Calculated properties

orthorhombic GePtSe (Pca2₁, No. 29) was studied in r2SCAN+rVV10, where its theoretical electronic band gap equals 0.7 eV.